DFT results

amorphous InGaZnO₄, In atom (with a share of the trapped electrons; neighbours O at 2.07, 2.19, 2.33 and 2.43 Å; nearest metal In at 2.92 Å; 2.65 Å from the defect) at interstitial H (charge -1; as a hydroxyl; nearest metals Zn at 2.4 Å, Ga at 2.6 Å, In at 2.6 Å, In at 2.9 Å and Zn at 3.2 Å) | LAK on r²SCAN geometries (remark: such values missed their lab check, which had only other elements; a learned potential made the glass; it may ionize in a larger cell; metals trap two of the electrons, and in HSE06 such forms are almost never as stable as charge +1; includes a lasting rearrangement of the glass) | ¹¹⁵In nuclear quadrupole coupling constant (C_Q) -353 MHz | asymmetry parameter of the nuclear quadrupole interaction 0.27